Calculated properties

Compound; Symmetry; Theory; Spin moment of Cr [μB]
Cr5Ge3; I4/mcm, No. 140; LDA; 0.00